First-principles data

When Sr2Ir4GaSi3 in P-4m2 is calculated with r2SCAN, the interband ε2 (3 eV) is 11 and the interband ε2 (5 eV) is 5.2.